First-principles data

Task: estimate the r2SCAN meta-GGA result for Li2MgRhO4 (P2/m).
Answer: site-projected magnetic moment of Rh 0.49 μ_B

Task: estimate the r2SCAN+rVV10 result for triclinic C₁₈H₂₂CuN₄O₆ (P1̄).
Answer: site-projected magnetic moment of Cu 0.64 μ_B

Q: What does r2SCAN+U give for orthorhombic MgNi₂O₄ (Pbcm)?
A: The site-projected magnetic moment of Ni is 1.03 μ_B.

Q: What does r2SCAN meta-GGA give for monoclinic CoPt₃ (C2/m)?
A: The site-projected magnetic moment of Co is 2.24 μ_B.
In the lab, CoPt3 (L1_2 ordered, Pm-3m) shows an ordered moment of 1.64 μB (for Co, bulk, chemically ordered, polarized neutron scattering).

Task: estimate the r2SCAN+U result for triclinic CaFeV(P₂O₇)₂ (P1).
Answer: site-projected magnetic moment of Fe 4.06 μ_B and site-projected magnetic moment of V -1.51 μ_B

Task: estimate the r2SCAN+U result for rhombohedral Th₃PuO₈ (R3̄m).
Answer: site-projected magnetic moment of Pu 3.67 μ_B

Q: What does r2SCAN meta-GGA give for tetragonal Ti₅VMn₄ (P4/mmm)?
A: The site-projected magnetic moment of V is -1.73 μ_B.

Q: What does r2SCAN meta-GGA give for TaNi15Zn4 (P4/mmm)?
A: The site-projected magnetic moment of Ta is -0.05 μ_B.